Formula & Space group & Theory & Result \\
\hline
SrAcB12 & Fm-3m & r2SCAN & EFG tensor eigenvalue V_zz for Sr 0.00 ×10²¹ V/m²; EFG tensor eigenvalue V_zz for Ac 0.00 ×10²¹ V/m²; EFG tensor eigenvalue V_zz for B -1.00 ×10²¹ V/m²; quadrupole asymmetry parameter for boron 0.10; absolute value of the nuclear quadrupole coupling constant of boron 0.986 MHz; highest zero-field quadrupole resonance frequency of the B nuclei 0.494 MHz \\
InCaNaBr6 & P-31c, #163 & r²SCAN+rVV10 & EFG tensor eigenvalue V_zz for Br 23.7 ×10²¹ V/m²; quadrupole asymmetry parameter for bromine 0.61; absolute value of the nuclear quadrupole coupling constant of bromine 177 MHz; highest zero-field quadrupole resonance frequency of the Br nuclei 93.8 MHz \\
Mo2W4VNb & P-4m2, #115 & r2SCAN & EFG tensor eigenvalue V_zz for Nb 0.65 ×10²¹ V/m²; quadrupole asymmetry parameter for niobium 0.00; absolute value of the nuclear quadrupole coupling constant of niobium 5.06 MHz; highest zero-field quadrupole resonance frequency of the Nb nuclei 0.844 MHz; EFG tensor eigenvalue V_zz for V -0.36 ×10²¹ V/m²; quadrupole asymmetry parameter for vanadium 0.00 \\
PbZnCa & P6_3/mmc, #194 & r2SCAN & EFG tensor eigenvalue V_zz for Ca 0.21 ×10²¹ V/m²; quadrupole asymmetry parameter for calcium 0.00; absolute value of the nuclear quadrupole coupling constant of calcium 0.204 MHz; highest zero-field quadrupole resonance frequency of the Ca nuclei 0.044 MHz; EFG tensor eigenvalue V_zz for Zn 7.82 ×10²¹ V/m²; quadrupole asymmetry parameter for zinc 0.00 \\
Hg2SrCs2I6 & C2/m, #12 & r²SCAN+rVV10 & EFG tensor eigenvalue V_zz for Cs -1.17 ×10²¹ V/m²; quadrupole asymmetry parameter for cesium 0.25; absolute value of the nuclear quadrupole coupling constant of cesium 0.097 MHz; highest zero-field quadrupole resonance frequency of the Cs nuclei 0.021 MHz; EFG tensor eigenvalue V_zz for Sr -3.45 ×10²¹ V/m²; quadrupole asymmetry parameter for strontium 0.57 \\
TbKCs2Cl6 & Fm-3m, #225 & r²SCAN+rVV10 & EFG tensor eigenvalue V_zz for Cs 0.00 ×10²¹ V/m²; EFG tensor eigenvalue V_zz for K 0.00 ×10²¹ V/m²; EFG tensor eigenvalue V_zz for Tb 0.00 ×10²¹ V/m²; EFG tensor eigenvalue V_zz for Cl 1.77 ×10²¹ V/m²; quadrupole asymmetry parameter for chlorine 0.00; absolute value of the nuclear quadrupole coupling constant of chlorine 3.50 MHz \\
MgTi3V5O16 & P1 & r²SCAN+U & EFG tensor eigenvalue V_zz for Mg 1.26 ×10²¹ V/m²; quadrupole asymmetry parameter for magnesium 0.20; absolute value of the nuclear quadrupole coupling constant of magnesium 6.07 MHz; highest zero-field quadrupole resonance frequency of the Mg nuclei 1.81 MHz \\
MgCs3F5 & I4/mcm, #140 & r2SCAN & EFG tensor eigenvalue V_zz for Mg -0.48 ×10²¹ V/m²; quadrupole asymmetry parameter for magnesium 0.00; absolute value of the nuclear quadrupole coupling constant of magnesium 2.29 MHz; highest zero-field quadrupole resonance frequency of the Mg nuclei 0.688 MHz \\
NiCuRb2Cl6 & I4/mmm, #139 & r²SCAN+U & EFG tensor eigenvalue V_zz for Rb 0.71 ×10²¹ V/m²; quadrupole asymmetry parameter for rubidium 0.00; absolute value of the nuclear quadrupole coupling constant of rubidium 2.28 MHz; highest zero-field quadrupole resonance frequency of the Rb nuclei 1.14 MHz; EFG tensor eigenvalue V_zz for Cu -12.8 ×10²¹ V/m²; quadrupole asymmetry parameter for copper 0.00 \\
C5H7N3O2S & P2_1/c, #14 & r²SCAN+rVV10 & EFG tensor eigenvalue V_zz for S 22.5 ×10²¹ V/m²; quadrupole asymmetry parameter for sulfur 0.35; absolute value of the nuclear quadrupole coupling constant of sulfur 37.7 MHz; highest zero-field quadrupole resonance frequency of the S nuclei 19.2 MHz \\
TcIrLi4O6 & C2, #5 & r2SCAN & EFG tensor eigenvalue V_zz for Tc 6.03 ×10²¹ V/m²; quadrupole asymmetry parameter for technetium 0.91; absolute value of the nuclear quadrupole coupling constant of technetium 18.8 MHz; highest zero-field quadrupole resonance frequency of the Tc nuclei 2.91 MHz \\
AlSe2H & Pma2, #28 & r²SCAN+rVV10 & EFG tensor eigenvalue V_zz for Al -2.05 ×10²¹ V/m²; quadrupole asymmetry parameter for aluminum 0.85; absolute value of the nuclear quadrupole coupling constant of aluminum 7.28 MHz; highest zero-field quadrupole resonance frequency of the Al nuclei 1.97 MHz; EFG tensor eigenvalue V_zz for H 1.21 ×10²¹ V/m²; quadrupole asymmetry parameter for hydrogen 0.00 \\
AlGaCu2S4 & I-42m, #121 & r2SCAN & EFG tensor eigenvalue V_zz for Cu -1.83 ×10²¹ V/m²; quadrupole asymmetry parameter for copper 0.00; absolute value of the nuclear quadrupole coupling constant of copper 9.75 MHz; highest zero-field quadrupole resonance frequency of the Cu nuclei 4.87 MHz; EFG tensor eigenvalue V_zz for Ga 1.53 ×10²¹ V/m²; quadrupole asymmetry parameter for gallium 0.00 \\
HgCrIO6 & P312 & r2SCAN & EFG tensor eigenvalue V_zz for Cr 1.38 ×10²¹ V/m²; quadrupole asymmetry parameter for chromium 0.00; absolute value of the nuclear quadrupole coupling constant of chromium 4.99 MHz; highest zero-field quadrupole resonance frequency of the Cr nuclei 2.49 MHz; EFG tensor eigenvalue V_zz for I 4.18 ×10²¹ V/m²; quadrupole asymmetry parameter for iodine 0.07 \\
PuYTl2S4 & P2/m, #10 & r²SCAN+rVV10 & EFG tensor eigenvalue V_zz for Y 2.00 ×10²¹ V/m²; quadrupole asymmetry parameter for yttrium 0.02 \\
Au5Bi & Cmmm & r2SCAN & EFG tensor eigenvalue V_zz for Bi 7.70 ×10²¹ V/m²; quadrupole asymmetry parameter for bismuth 0.39; absolute value of the nuclear quadrupole coupling constant of bismuth 78.6 MHz; highest zero-field quadrupole resonance frequency of the Bi nuclei 12.9 MHz \\
Fe2RaS3 & Amm2, #38 & r2SCAN & EFG tensor eigenvalue V_zz for Fe 5.33 ×10²¹ V/m²; quadrupole asymmetry parameter for iron 0.69 \\
CsPuSnCl6 & P312 & r²SCAN+U & EFG tensor eigenvalue V_zz for Cl 4.95 ×10²¹ V/m²; quadrupole asymmetry parameter for chlorine 0.86; absolute value of the nuclear quadrupole coupling constant of chlorine 9.78 MHz; highest zero-field quadrupole resonance frequency of the Cl nuclei 5.46 MHz \\
Al3PdRh2Zr2Hf & Amm2, #38 & r2SCAN & EFG tensor eigenvalue V_zz for Hf 13.6 ×10²¹ V/m²; quadrupole asymmetry parameter for hafnium 0.27; absolute value of the nuclear quadrupole coupling constant of hafnium 1110 MHz; highest zero-field quadrupole resonance frequency of the Hf nuclei 236 MHz; EFG tensor eigenvalue V_zz for Zr 5.13 ×10²¹ V/m²; quadrupole asymmetry parameter for zirconium 0.46 \\
ZnNa6Br8 & Fm-3m, #225 & r²SCAN+rVV10 & EFG tensor eigenvalue V_zz for Na 0.23 ×10²¹ V/m²; quadrupole asymmetry parameter for sodium 0.61; absolute value of the nuclear quadrupole coupling constant of sodium 0.577 MHz; highest zero-field quadrupole resonance frequency of the Na nuclei 0.306 MHz; EFG tensor eigenvalue V_zz for Zn 0.00 ×10²¹ V/m² \\
Ru(CO)3(BF4)2·3H2O & R-3, #148 & r²SCAN+rVV10 & EFG tensor eigenvalue V_zz for Ru 1.22 ×10²¹ V/m²; quadrupole asymmetry parameter for ruthenium 0.00; absolute value of the nuclear quadrupole coupling constant of ruthenium 13.6 MHz; highest zero-field quadrupole resonance frequency of the Ru nuclei 4.07 MHz; EFG tensor eigenvalue V_zz for C -6.58 ×10²¹ V/m²; quadrupole asymmetry parameter for carbon 0.01 \\
Ga4Pb4GeS12 & P-42_1c, #114 & r2SCAN & EFG tensor eigenvalue V_zz for Pb 16.6 ×10²¹ V/m²; quadrupole asymmetry parameter for lead 0.87; EFG tensor eigenvalue V_zz for Ga -1.74 ×10²¹ V/m²; quadrupole asymmetry parameter for gallium 0.43; absolute value of the nuclear quadrupole coupling constant of gallium 7.19 MHz; highest zero-field quadrupole resonance frequency of the Ga nuclei 3.71 MHz \\
CuPtNi & I4mm, #107 & r2SCAN & EFG tensor eigenvalue V_zz for Ni 2.82 ×10²¹ V/m²; quadrupole asymmetry parameter for nickel 0.00; absolute value of the nuclear quadrupole coupling constant of nickel 11.1 MHz; highest zero-field quadrupole resonance frequency of the Ni nuclei 5.53 MHz; EFG tensor eigenvalue V_zz for Cu -0.23 ×10²¹ V/m²; quadrupole asymmetry parameter for copper 0.00 \\
SnAu3Ag & Cmcm, #63 & r2SCAN & EFG tensor eigenvalue V_zz for Ag -1.41 ×10²¹ V/m²; quadrupole asymmetry parameter for silver 0.74; EFG tensor eigenvalue V_zz for Sn -7.31 ×10²¹ V/m²; quadrupole asymmetry parameter for tin 0.06 \\
AlIrSc2 & P4/mmm, #123 & r2SCAN & EFG tensor eigenvalue V_zz for Sc 0.61 ×10²¹ V/m²; quadrupole asymmetry parameter for scandium 0.00; absolute value of the nuclear quadrupole coupling constant of scandium 3.24 MHz; highest zero-field quadrupole resonance frequency of the Sc nuclei 0.695 MHz; EFG tensor eigenvalue V_zz for Al 0.54 ×10²¹ V/m²; quadrupole asymmetry parameter for aluminum 0.00 \\
In2Cd2PdNiLi2 & P-4m2, #115 & r2SCAN & EFG tensor eigenvalue V_zz for Cd -0.82 ×10²¹ V/m²; quadrupole asymmetry parameter for cadmium 0.64; EFG tensor eigenvalue V_zz for In -1.37 ×10²¹ V/m²; quadrupole asymmetry parameter for indium 0.83; absolute value of the nuclear quadrupole coupling constant of indium 25.6 MHz; highest zero-field quadrupole resonance frequency of the In nuclei 4.02 MHz \\
Al4Rh3Fe & P4/mmm, #123 & r2SCAN & EFG tensor eigenvalue V_zz for Fe -7.68 ×10²¹ V/m²; quadrupole asymmetry parameter for iron 0.00 \\
C14H14N2O4 & P-1 & r²SCAN+rVV10 & EFG tensor eigenvalue V_zz for N -7.89 ×10²¹ V/m²; quadrupole asymmetry parameter for nitrogen 0.25; absolute value of the nuclear quadrupole coupling constant of nitrogen 3.90 MHz; highest zero-field quadrupole resonance frequency of the N nuclei 3.17 MHz \\
Al3In2RhY3 & P-62m, #189 & r2SCAN & EFG tensor eigenvalue V_zz for Y -3.11 ×10²¹ V/m²; quadrupole asymmetry parameter for yttrium 0.83; EFG tensor eigenvalue V_zz for Rh -2.39 ×10²¹ V/m²; quadrupole asymmetry parameter for rhodium 0.00; EFG tensor eigenvalue V_zz for In -13.4 ×10²¹ V/m²; quadrupole asymmetry parameter for indium 0.00 \\
Ga3Ag2Mg & Cmmm, #65 & r2SCAN & EFG tensor eigenvalue V_zz for Mg -0.77 ×10²¹ V/m²; quadrupole asymmetry parameter for magnesium 0.41; absolute value of the nuclear quadrupole coupling constant of magnesium 3.73 MHz; highest zero-field quadrupole resonance frequency of the Mg nuclei 1.08 MHz; EFG tensor eigenvalue V_zz for Ag 4.10 ×10²¹ V/m²; quadrupole asymmetry parameter for silver 0.58 \\
AgLi2AsO4 & I-42m, #121 & r2SCAN & EFG tensor eigenvalue V_zz for As -0.99 ×10²¹ V/m²; quadrupole asymmetry parameter for arsenic 0.00; absolute value of the nuclear quadrupole coupling constant of arsenic 7.42 MHz; highest zero-field quadrupole resonance frequency of the As nuclei 3.71 MHz; EFG tensor eigenvalue V_zz for O 11.9 ×10²¹ V/m²; quadrupole asymmetry parameter for oxygen 0.14 \\
PbTl2GeBr6 & P2_1/c, #14 & r²SCAN+rVV10 & EFG tensor eigenvalue V_zz for Tl -4.18 ×10²¹ V/m²; quadrupole asymmetry parameter for thallium 0.29; EFG tensor eigenvalue V_zz for Pb 2.80 ×10²¹ V/m²; quadrupole asymmetry parameter for lead 0.57; EFG tensor eigenvalue V_zz for Ge 0.37 ×10²¹ V/m²; quadrupole asymmetry parameter for germanium 0.76 \\